formula & space group & system & theory & result \\
\hline
TaNbBi2 & Pmm2 & - & N12 & lowest Γ-point phonon frequency excluding acoustic modes (imaginary reported as negative) 44.77 cm^-1 \\
Zn$_{3}$Al$_{2}$S$_{5}$Se & No. 146 & - & PBEsol & lowest Γ-point phonon frequency excluding acoustic modes (imaginary reported as negative) 74.94 cm^-1; ε$_{∞}$ (isotropic average) 5.755; n$_{avg}$ (long-wavelength limit, mean over directions) 2.399; linear birefringence (e-ray index minus o-ray index) 0.024 \\
Ga$_{2}$S$_{2}$Se & No. 9 & -1% biaxial strain in the (001) plane & PET-OMat-S (machine-learned potential) & lowest Γ-point phonon frequency excluding acoustic modes (imaginary reported as negative) 61.95 cm^-1 \\
ordered Cs$_{0.5}$Rb$_{0.5}$HS & No. 6 & +1.5% biaxial strain in the (100) plane, other dimensions held & r²SCAN & lowest Γ-point phonon frequency excluding acoustic modes (imaginary reported as negative) 30.29 cm^-1 \\
CsRbAgSb & No. 40 & +3% biaxial strain in the (001) plane & PBEsol & lowest Γ-point phonon frequency excluding acoustic modes (imaginary reported as negative) 28.00 cm^-1 \\
AgIn$_{2}$AsS$_{2}$ & No. 119 & at 1 GPa & PBEsol & lowest Γ-point phonon frequency excluding acoustic modes (imaginary reported as negative) 34.72 cm^-1 \\
ordered CdS$_{0.5}$Se$_{0.5}$ & No. 115 & - & Stillinger-Weber (force field) & lowest Γ-point phonon frequency excluding acoustic modes (imaginary reported as negative) 73.72 cm^-1 \\
KZrF5 & Immm & -1.5% biaxial strain in the (001) plane & PBEsol & lowest Γ-point phonon frequency excluding acoustic modes (imaginary reported as negative) 29.03 cm^-1; ε$_{∞}$ (isotropic average) 1.959; n$_{avg}$ (long-wavelength limit, mean over directions) 1.399 \\
Pb2SnSTe2 & P3m1 & - & PET-OMat-S (machine-learned potential) & lowest Γ-point phonon frequency excluding acoustic modes (imaginary reported as negative) 14.64 cm^-1 \\
Li4PbSb2 & R-3m & - & PET-MAD-S 1.6 (machine-learned potential) & lowest Γ-point phonon frequency excluding acoustic modes (imaginary reported as negative) 51.78 cm^-1 \\
Al3BN2Sb2 & P3m1 & - & r²SCAN & lowest Γ-point phonon frequency excluding acoustic modes (imaginary reported as negative) 36.39 cm^-1 \\
CaBiAsO6 & P312 & - & LDA & lowest Γ-point phonon frequency excluding acoustic modes (imaginary reported as negative) 100.1 cm^-1; ε$_{∞}$ (isotropic average) 4.360; n$_{avg}$ (long-wavelength limit, mean over directions) 2.088; linear birefringence (e-ray index minus o-ray index) -0.340 \\